DFT results

tetragonal NiRh4Ir4 (I4/mmm), (100) face, 8.0 Å film; r²SCAN+rVV10; surface energy 3.48 J/m²
SnGe14C (P3m1); LDA; density of states within about 0.4 eV of the Fermi level 0.091 states/eV per atom
orthorhombic PdK2Te2 (Immm); PBEsol; electron effective mass 0.37 electron masses
cubic SnTi3 (Pm-3m), Ge_Sn defect, 1 in 8; PET-MAD-S 1.6 (machine-learned potential); substitution energy -0.49 eV
monoclinic Hf2Se3 (P21/m), (010) face, 3.7 Å film; r2SCAN; density of states within about 0.2 eV of the Fermi level 0.467 states/eV per atom
monoclinic Pb3S2Se (P21/m); r2SCAN; volume 27.6 Å³ per atom
tetragonal NiCo4RhIr2 (P4/mmm), neutral Co_Ni defect, 32-atom cell, from the pure elements; PBEsol; formation energy -0.04 eV
tetragonal MgLa4Ba (P4/mmm); PBEsol; density of states within about 0.4 eV of the Fermi level 1.326 states/eV per atom
monoclinic V4Se3S5 (Cm); HSE06+D3(BJ); calculated band gap 0.00 eV
W3Cr2 (P4/mmm), (110) surface, 8.6 Å film; r²SCAN+rVV10 (remark: doubtful: it includes the strain energy of another functional's geometry); surface energy 3.85 J/m²
rutile SnO2 (P42/mnm), As_O defect, 3.12% As; LDA; net spin moment of the cell 0.926 μB; largest spin moment on one atom 0.562 μB
tetragonal Mo4Ta (I4/mmm), neutral V_Ta defect, 25-atom cell; HSE06; density of states within about 0.4 eV of the Fermi level 0.522 states/eV per atom
Mg2Zn3Al2, (010) film, about 10 Å thick (on the ordered crystal's own axes), with Cd for the outermost Mg; HSE06; density of states within about 0.2 eV of the Fermi level 0.375 states/eV per atom
AuAsTe (C2/m), (100) surface, 11.9 Å film; HSE06 (remark: doubtful); density of states within about 0.2 eV of the Fermi level 0.352 states/eV per atom
HfPd2Te6 (P-3m1), Sn substituting for Pd, 1 in 8; r²SCAN+D3(BJ); density of states within about 0.4 eV of the Fermi level 0.404 states/eV per atom
rhombohedral BiSr3O6 (R-3); PBEsol; bulk modulus 80 GPa
monoclinic Ti3Si5Ge (C2); PET-MAD-S 1.6 (machine-learned potential); transverse speed of sound in a polycrystal 4.766 km/s; elastic Debye temperature 646.1 K
RaB2SnO6 (R-3), P substituting for O, 1 in 18; PBEsol (remark: doubtful: the cell isn't fully relaxed); substitution energy 6.19 eV
rhombohedral Al8LaCa3 (R3m), Ta_Ca defect (next to 12 Al, 3 Ca and 1 La), 8.33% Ta; vdW-DF-cx; density of states within about 0.4 eV of the Fermi level 0.514 states/eV per atom
trigonal Cu2MgSrSi2 (P-3m1), Ag_Mg defect, 1 in 4; LDA; density of states within about 0.4 eV of the Fermi level 0.392 states/eV per atom
cubic Cu2PdPt (Fm-3m), (110) face, 10.5 Å film; r²SCAN+SOC; surface energy 1.71 J/m²
rhombohedral AuPdPt2Mg4 (R-3m), Ga_Pt defect, 1 in 8; rev-vdW-DF2 (remark: doubtful: it includes the strain energy of another functional's geometry); substitution energy 1.19 eV
HfMoGe (P31m); r2SCAN; density of states within about 0.4 eV of the Fermi level 0.829 states/eV per atom
YHfNi2Al4 (Amm2), (010) surface, 8.1 Å film; AM05 (remark: doubtful: it includes the strain energy of another functional's geometry); surface energy 2.06 J/m²
triclinic Mo2O2ICl7 (P1); vdW-DF-C09 (remark: doubtful); hole mass (harmonic mean over directions) 1.682 m_e
cubic CuAu3 (Pm-3m), Ta_Cu defect, 1 in 8; r2SCAN; substitution energy 0.90 eV
cubic Fe13Si3 (Pm-3m), neutral C_i defect, 32-atom cell; r2SCAN; density of states within about 0.4 eV of the Fermi level 0.651 states/eV per atom; spin polarisation near the Fermi level -29.34 %; net spin moment of the cell 54.67 μB; largest spin moment on one atom 2.652 μB
tetragonal WO3 (P-421m), Fe_W defect, 1 in 8; r2SCAN; lattice constant a 7.483 Å; lattice constant c 3.906 Å; mean distance from the doped site to its 6 nearest neighbours 1.846 Å; change in volume per atom -1.980 %
tetragonal MnCuIn2S4 (I-42m), Al_Mn defect, 1 in 4; PBEsol; lattice constant a 5.618 Å; lattice constant c 11.22 Å; mean distance from the doped site to its 4 nearest neighbours 2.301 Å; change in volume per atom 1.342 %
TiMo2S5Se, sheet; r2SCAN; lattice constant a 3.251 Å; lattice constant b 16.99 Å; height between the outermost atoms 3.268 Å
tetragonal SnGe2Si5 (P-42m), Bi_Sn defect, 1 in 4; r2SCAN; lattice constant a 5.650 Å; lattice constant c 5.625 Å; mean distance from the doped site to its 4 nearest neighbours 2.647 Å; change in volume per atom 0.393 %
tetragonal Ga3Pt4La2Si (P-4m2), neutral Pt_Ga defect (5-fold site), 30-atom cell; mBEEF; density of states within about 0.4 eV of the Fermi level 0.534 states/eV per atom